amorphous Ga-Zn mixed oxide with a molar Ga-to-Zn ratio of 1:1 (defect-free, quenched sample 5) was studied in LAK ΔSCF on r2SCAN geometries (remark: such values missed their lab check; a learned potential made the glass), where its change in the mean core-level separation E_b(O 1s) − E_b(Ga 2p) compared with the β-Ga2O3 crystal equals -0.08 eV and its change in mean BE(O 1s) − mean BE(Zn 2p) vs. crystalline ZnO equals -0.12 eV.
Within r2SCAN+rVV10, a metal-ferroelectric-metal stack of (111)-oriented Pca2_1 Hf0.5Zr0.5O2 and Pt(111) electrodes at zero bias (6 cation planes thick, ordered alloy, fcc Pt strained to fit the film, abrupt single-domain model, polarization counted from cubic fluorite, with 1/2 O added and 1/2 H added for each outermost cation at its top interface, polarized toward the top interface, planes counted from the interface that the polarization points away from) (remark: not checked against measurements; an electrode reconstructed) is found to have a N(E_F) in cation plane 1 of 0.028 per eV per cation, a N(E_F) in cation plane 2 of 0.0019 per eV per cation, a N(E_F) in cation plane 3 of 9.8e-05 per eV per cation, a N(E_F) in cation plane 4 of 8.1e-05 per eV per cation, a N(E_F) in cation plane 5 of 0.0017 per eV per cation and a N(E_F) in cation plane 6 of 0.024 per eV per cation.
Within PBEsol on r2SCAN geometries, a Bi substitutional on Mo in Mo1 N1 (Pnma) (rich limits set by the pure elements or spontaneous vacancies, ignoring other compounds) (remark: not checked against measurements; the perfect host can distort, which makes this less sure) is found to have a Bi impurity formation energy in the Mo-rich limit, referenced to bulk Bi of 5.95 eV and a Bi impurity formation energy in the N-rich limit, referenced to bulk Bi of 4.88 eV.
The Ca–Zn complex (Ca_Al–Zn_Al) in w-AlN (charge -1, spin 1/2, about Cs symmetry, nucleus: Al with 4 N at 1.86 to 1.89 Å, 1.86 Å from the atom with the most spin, mean of 2 alike) was studied in PBEsol on HSE06 geometries, where its ²⁷Al nuclear quadrupole coupling constant (NQCC) equals -3.80 MHz and its ∫(ρ↑ − ρ↓) dV over the atom's Voronoi cell equals 0.000 electrons.
Within DFT (r2SCAN), an O atom (bonded to 1 In and 2 Ga; 2.98 Å from the defect) at an O vacancy (charge +2; the missing O was bonded to 2 In and 2 Ga; nearest metals Ga at 2.2 Å, In at 2.4 Å, In at 2.5 Å, Ga at 3.0 Å and Ga at 3.3 Å) in amorphous In-Ga-Zn-O (In:Ga:Zn = 2:3:1) (remark: not checked against measurements; a learned potential made the glass; without the cell's charged background, about 0.2 eV higher per unit of positive charge; with the core hole its sign may differ) is found to have an initial-state contribution to the O 1s binding energy shift from the average over O atoms in the defect-free film of 0.39 eV and an initial-state ΔBE(O 1s) vs. the same atom without the defect of 0.25 eV.
Within DD-r2SCAN, the Mg–vacancy complex (Mg_Si–V_C) in 4H-SiC (in its lowest form at each charge) (remark: its two charges lie on unlike sites or axes; not checked against measurements) is found to have a (0/1+) thermodynamic transition level above the valence band edge of 0.52 eV, a pressure coefficient of the (+1/0) transition level relative to the valence band maximum of 0 meV/GPa and a pressure derivative of the (+1/0) level depth below the conduction-band minimum of 3 meV/GPa.
Within BEEF-vdW on rev-vdW-DF2 geometries, an ordered monolayer of the phosphonic acid C7H9O3P (R-PO(OH)2 → RPO3H* + ½ H2, R = benzyl) on clean Ag(111) (4.63 molecules per nm², 2 per cell) (remark: this kind of calculation missed its lab check; such changes were mostly too negative) is found to have a WF shift vs. uncoated substrate of 0.12 eV.
the transition state of the gas-phase abstraction Ta(CH3O)5 + F → Ta(CH3O)4(HCHO) + HF (doublet path) was studied in ωB97X-D3(BJ), where its imag. freq. (abs. value) equals 523 1/cm, its additional inter-reactant Ta–F bond distance equals 2.17 Å, its MBO of the extra Ta–F bond between the two reactants equals 0.46, its sum of Hirshfeld charges on the atoms of the first reactant equals 0.20 e and its excess of spin-up over spin-down electrons on the first reactant's atoms equals 0.90.
Within ωB97M-V//r2SCAN+rVV10, the etch step (*O)3SiF + HF(g) → (*O)2SiF2 + *OH (HF breaking the Si-O back bond) on amorphous SiO2 surface with 4.1 OH nm⁻² (at a site where one Si atom starts bonded to F at 1.59, O at 1.60, O at 1.63, O at 1.63 Å, 1.45 nm² cell) (remark: not checked against measurements; one patch of a glass that a learned potential made; one site of one small amorphous model; the reference surface relaxed to a lower form; the surface is metastable, as it has a lower form) is found to have a reactant adsorption energy before reaction (negative means binding) of -0.62 eV.
subsurface interstitial S under the Al-terminated Al3Ti(110) surface (1.4 S atoms/nm², most stable site 2.15 to 5 Å deep) was studied in rev-vdW-DF2 (remark: this method missed its lab check on pure metals; metastable, as a structure with a displaced host atom lies over 1 eV lower), where its ΔE_abs of S vs. gas-phase H2S − H2 (negative = exothermic) equals 1.59 eV and its energy relative to adsorbed S equals 3.70 eV.
Within PBEsol on HSE06 geometries, a Ga vacancy with added H (charge -2; 1.6 Å into the amorphous InGa3Zn2O8 from the interface; nearest its centre are O at 1.0 Å, Zn at 1.3 Å and H at 1.3 Å) in a stack of amorphous Al2O3 on amorphous InGa3Zn2O8 (remark: atoms' shifts narrowly missed their lab check; one small model of the interface; includes a wider rearrangement of the stack; atoms move off their sites) is found to have a defect-induced initial-state ΔE_B(O 1s) for one atom at a distance of 3.4 Å from the defect center of -0.23 eV, a defect-induced initial-state ΔE_B(Al 2p) for one atom at a distance of 3.7 Å from the defect center of -0.96 eV, a defect-induced initial-state ΔE_B(O 1s) for one atom at a distance of 3.9 Å from the defect center of -1.71 eV, a defect-induced initial-state ΔE_B(O 1s) for one atom at a distance of 4.0 Å from the defect center of -0.13 eV, a defect-induced initial-state ΔE_B(O 1s) for one atom at a distance of 4.1 Å from the defect center of -0.13 eV and a defect-induced initial-state ΔE_B(Al 2p) for one atom at a distance of 4.2 Å from the defect center of -0.33 eV.
gaseous AlHCl (name: chlorohydridoaluminium) was studied in binary-encounter-Bethe (BEB) theory on G0W0 levels//ωB97X-D3(BJ) (remark: not checked against measurements), where its E(σ_max) for electron-impact ionization equals 58 eV.